rev-vdW-DF2 gives Sc(Me-amd)2 adsorbed on Al/Sc-terminated Al3Sc(111) (Me-amd: N,N'-dimethylacetamidinate) a d_min(Sc–Al), adsorbate Sc to surface Al of 2.90 Å, a d_min(Sc_ads-Sc_surf) of 3.46 Å, a d_min(N–Sc), adsorbate N to surface Sc of 2.32 Å, a longest scandium-nitrogen bond length in the adsorbate of 2.34 Å, a longest carbon-nitrogen bond length in the adsorbate of 1.48 Å and a longest scandium-carbon bond length in the adsorbate of 2.65 Å.